DFT results

compound & symmetry & case & functional & remark & result \\
\hline
B-Ta2O5 & - & Hf substitutional on Ta & DD-RSH-CAM & this method missed its lab check on levels & zero phonon line (electron capture at charge 0) 3.94 eV; relaxation energy (electron capture at charge 0) 1.73 eV; mean phonon energy (electron capture at charge 0) 50 meV; lower bound on the Huang Rhys factor (electron capture at charge 0) 35.0; classical barrier to nonradiative capture (electron capture at charge 0) 0.70 eV; emission peak if radiative (electron capture at charge 0) 2.20 eV \\
monoclinic HfZrO4 & P21, no. 4 & Y substitutional on Hf, an ordered alloy & r2SCAN with HSE06 band edges + a polaron self-interaction correction & a charge may not be stable; this method missed its lab check on levels & zero phonon line (electron capture at charge 0) 4.88 eV; relaxation energy (electron capture at charge 0) 1.12 eV; mean phonon energy (electron capture at charge 0) 52 meV; lower bound on the Huang Rhys factor (electron capture at charge 0) 21.5; classical barrier to nonradiative capture (electron capture at charge 0) 3.15 eV; emission width at 300 K (electron capture at charge 0) 0.65 eV \\
fluorite CaF2 & - & vanadium substitutional on Ca & r2SCAN with HSE06 band edges & this method missed its lab check on levels & zero phonon line (hole capture at charge 0) 5.63 eV; relaxation energy (hole capture at charge 0) 2.07 eV; mean phonon energy (hole capture at charge 0) 42 meV; lower bound on the Huang Rhys factor (hole capture at charge 0) 48.8; classical barrier to nonradiative capture (hole capture at charge 0) 1.53 eV; emission width at 300 K (hole capture at charge 0) 0.85 eV \\
4H-SiC & P63mc, no. 186 & Cr substitutional on Si, on the 2b site with 4 C neighbours at a mean 1.89 Å & r2SCAN with HSE06 band edges & this method missed its lab check on levels & zero phonon line (electron capture at charge +1) 2.64 eV; relaxation energy (electron capture at charge +1) 0.31 eV; mean phonon energy (electron capture at charge +1) 93 meV; lower bound on the Huang Rhys factor (electron capture at charge +1) 3.3; classical barrier to nonradiative capture (electron capture at charge +1) 4.42 eV; emission width at 300 K (electron capture at charge +1) 0.41 eV \\
tungstenite (WS2) & P63/mmc, no. 194 & B interstitial & HSE06 & a lower state may be missing; a charge may not be stable; this method missed its lab check on levels & zero phonon line (electron capture at charge 0) 1.09 eV; relaxation energy (electron capture at charge 0) 0.05 eV; emission peak if radiative (electron capture at charge 0) 1.04 eV; emission width at 300 K (electron capture at charge 0) 0.11 eV \\
monoclinic InAl7N8 & Cm, no. 8 & Na substitutional on Al, an ordered alloy, on the 2a site with 4 N neighbours at a mean 1.91 Å & HSE06 & - & zero phonon line (electron capture at charge -1) 2.87 eV; relaxation energy (electron capture at charge -1) 0.70 eV; mean phonon energy (electron capture at charge -1) 71 meV; lower bound on the Huang Rhys factor (electron capture at charge -1) 9.9; classical barrier to nonradiative capture (electron capture at charge -1) 1.69 eV; emission peak if radiative (electron capture at charge -1) 2.17 eV \\
3R-MoS2 & R3m, no. 160 & Ge substitutional on S, on the 3a site with 3 Mo neighbours at a mean 2.40 Å & r2SCAN+rVV10 with HSE06 band edges & - & zero phonon line (hole capture at charge -2) 0.94 eV; relaxation energy (hole capture at charge -2) 0.12 eV; mean phonon energy (hole capture at charge -2) 23 meV; lower bound on the Huang Rhys factor (hole capture at charge -2) 5.2; classical barrier to nonradiative capture (hole capture at charge -2) 1.41 eV; emission width at 300 K (hole capture at charge -2) 0.19 eV \\
zinc-blende ZnSe & F-43m & Ru on Zn's site & HSE06 & - & zero phonon line (electron capture at charge +1) 1.46 eV; relaxation energy (electron capture at charge +1) 0.36 eV; mean phonon energy (electron capture at charge +1) 22 meV; lower bound on the Huang Rhys factor (electron capture at charge +1) 15.9; classical barrier to nonradiative capture (electron capture at charge +1) 0.85 eV; emission peak if radiative (electron capture at charge +1) 1.10 eV \\
Y3Al5O12 garnet & - & Zr substitutional on Al, on the 16a site with 6 O neighbours at a mean 1.92 Å & r2SCAN with HSE06 band edges + a polaron self-interaction correction & this method missed its lab check on levels & zero phonon line (hole capture at charge 0) 5.31 eV; relaxation energy (hole capture at charge 0) 1.08 eV; mean phonon energy (hole capture at charge 0) 77 meV; lower bound on the Huang Rhys factor (hole capture at charge 0) 14.0; classical barrier to nonradiative capture (hole capture at charge 0) 4.14 eV; emission width at 300 K (hole capture at charge 0) 0.72 eV \\
rhombohedral ZnInGaO4 & R3m, no. 160 & Ag substitutional on In & r2SCAN with HSE06 band edges & - & zero phonon line (electron capture at charge +1) 1.95 eV; relaxation energy (electron capture at charge +1) 0.82 eV; mean phonon energy (electron capture at charge +1) 59 meV; lower bound on the Huang Rhys factor (electron capture at charge +1) 13.9; classical barrier to nonradiative capture (electron capture at charge +1) 0.39 eV; emission width at 300 K (electron capture at charge +1) 0.58 eV \\
zincite (ZnO) & - & Ar interstitial & DD-RSH-CAM & a lower state may be missing; the carriers may be the host's own; this method missed its lab check on levels & zero phonon line (electron capture at charge +1) 2.21 eV; relaxation energy (electron capture at charge +1) 1.25 eV; mean phonon energy (electron capture at charge +1) 54 meV; lower bound on the Huang Rhys factor (electron capture at charge +1) 23.0; classical barrier to nonradiative capture (electron capture at charge +1) 0.18 eV; emission peak if radiative (electron capture at charge +1) 0.96 eV \\
cubic BAs & F-43m & interstitial Ti & DD-RSH-CAM & a lower state may be missing; a charge may not be stable; this method missed its lab check on levels & zero phonon line (electron capture at charge +2) 1.52 eV; relaxation energy (electron capture at charge +2) 0.06 eV; emission peak if radiative (electron capture at charge +2) 1.46 eV; emission width at 300 K (electron capture at charge +2) 0.13 eV \\
h-BN & P63/mmc, no. 194 & Cr substitutional on B & DD-RSH-CAM & this method missed its lab check on levels & zero phonon line (electron capture at charge +1) 4.84 eV; relaxation energy (electron capture at charge +1) 0.81 eV; mean phonon energy (electron capture at charge +1) 114 meV; lower bound on the Huang Rhys factor (electron capture at charge +1) 7.1; classical barrier to nonradiative capture (electron capture at charge +1) 5.03 eV; emission peak if radiative (electron capture at charge +1) 4.03 eV \\
2H-MoSe2 & P63/mmc & Ti on Mo's site & HSE06 & this method missed its lab check on levels & zero phonon line (hole capture at charge -2) 0.75 eV; relaxation energy (hole capture at charge -2) 0.02 eV; emission peak if radiative (hole capture at charge -2) 0.73 eV; emission width at 300 K (hole capture at charge -2) 0.07 eV \\
monoclinic HfO2 & P21/c, no. 14 & Na interstitial & HSE06 & a lower state may be missing; the carriers may be the host's own; this method missed its lab check on levels & zero phonon line (hole capture at charge 0) 5.42 eV; relaxation energy (hole capture at charge 0) 0.94 eV; mean phonon energy (hole capture at charge 0) 65 meV; lower bound on the Huang Rhys factor (hole capture at charge 0) 14.5; classical barrier to nonradiative capture (hole capture at charge 0) 5.34 eV; emission peak if radiative (hole capture at charge 0) 4.48 eV \\
tetragonal ZrO2 & - & W substitutional on Zr & HSE06 & - & zero phonon line (hole capture at charge +1) 3.50 eV; relaxation energy (hole capture at charge +1) 1.18 eV; mean phonon energy (hole capture at charge +1) 75 meV; lower bound on the Huang Rhys factor (hole capture at charge +1) 15.9; classical barrier to nonradiative capture (hole capture at charge +1) 1.13 eV; emission peak if radiative (hole capture at charge +1) 2.31 eV \\
beta-Ga2O3 & C2/m & Na on Ga's site, on the 4i site with 6 O neighbours at a mean 1.99 Å & r2SCAN with HSE06 band edges + a polaron self-interaction correction & - & zero phonon line (electron capture at charge -1) 2.30 eV; relaxation energy (electron capture at charge -1) 1.07 eV; mean phonon energy (electron capture at charge -1) 55 meV; lower bound on the Huang Rhys factor (electron capture at charge -1) 19.4; classical barrier to nonradiative capture (electron capture at charge -1) 0.35 eV; emission width at 300 K (electron capture at charge -1) 0.64 eV \\
tetragonal PbTiO3 & P4mm & Cu on Ti's site & r2SCAN with HSE06 band edges & this method missed its lab check on levels & zero phonon line (hole capture at charge -3) 2.08 eV; relaxation energy (hole capture at charge -3) 0.85 eV; mean phonon energy (hole capture at charge -3) 53 meV; lower bound on the Huang Rhys factor (hole capture at charge -3) 16.1; classical barrier to nonradiative capture (hole capture at charge -3) 0.45 eV; emission width at 300 K (hole capture at charge -3) 0.57 eV \\
zinc-blende GeSi & - & K substitutional on Si & r2SCAN with HSE06 band edges & not converged with the cell's size & zero phonon line (electron capture at charge +1) 0.69 eV; relaxation energy (electron capture at charge +1) 0.09 eV; mean phonon energy (electron capture at charge +1) 32 meV; lower bound on the Huang Rhys factor (electron capture at charge +1) 2.9; classical barrier to nonradiative capture (electron capture at charge +1) 0.97 eV; emission width at 300 K (electron capture at charge +1) 0.17 eV \\
monoclinic YAl3N4 & Cm, no. 8 & Ni interstitial, an ordered alloy & r2SCAN with HSE06 band edges & a lower state may be missing & zero phonon line (hole capture at charge 0) 1.90 eV; relaxation energy (hole capture at charge 0) 0.61 eV; mean phonon energy (hole capture at charge 0) 59 meV; classical barrier to nonradiative capture (hole capture at charge 0) 0.68 eV; emission width at 300 K (hole capture at charge 0) 0.49 eV \\
alpha-quartz SiO2 & P3221 & interstitial C & r2SCAN with HSE06 band edges & a lower state may be missing & zero phonon line (electron capture at charge +2) 4.89 eV; relaxation energy (electron capture at charge +2) 2.14 eV; mean phonon energy (electron capture at charge +2) 126 meV; classical barrier to nonradiative capture (electron capture at charge +2) 0.89 eV; emission width at 300 K (electron capture at charge +2) 1.23 eV \\
alpha-AlF3 & R-3c, no. 167 & Be substitutional on Al & HSE06 & a lower state may be missing; not checked against measurements & zero phonon line (electron capture at charge 0) 8.68 eV; relaxation energy (electron capture at charge 0) 2.85 eV; mean phonon energy (electron capture at charge 0) 69 meV; lower bound on the Huang Rhys factor (electron capture at charge 0) 41.3; classical barrier to nonradiative capture (electron capture at charge 0) 2.97 eV; emission peak if radiative (electron capture at charge 0) 5.82 eV \\
2H-WSe2 & - & Bi substitutional on W & HSE06 & a lower state may be missing; this method missed its lab check on levels & zero phonon line (electron capture at charge 0) 0.97 eV; relaxation energy (electron capture at charge 0) 0.03 eV; emission peak if radiative (electron capture at charge 0) 0.94 eV; emission width at 300 K (electron capture at charge 0) 0.09 eV \\
hexagonal La2O3 & P-3m1 & Ru on La's site & r2SCAN with HSE06 band edges & - & zero phonon line (electron capture at charge +2) 2.94 eV; relaxation energy (electron capture at charge +2) 0.86 eV; mean phonon energy (electron capture at charge +2) 62 meV; lower bound on the Huang Rhys factor (electron capture at charge +2) 13.9; classical barrier to nonradiative capture (electron capture at charge +2) 1.26 eV; emission width at 300 K (electron capture at charge +2) 0.60 eV \\